First-principles data

Task: estimate the r2SCAN meta-GGA result for V2In (I4/mmm).
Answer: bulk elastic modulus 145 GPa

Task: estimate the PET-MAD-S 1.6 (machine-learned potential) result for ordered Cs2Se0.5S2.5 (Cm).
Answer: bulk elastic modulus 14 GPa

Task: estimate the HSE06 hybrid DFT result for AgPt3Cu2Al2 (Fmmm).
Answer: bulk elastic modulus 183 GPa

Q: What does MACE-MPA-0 (machine-learned potential) give for ScZrZn6 (P-6m2)?
A: The bulk elastic modulus is 81 GPa.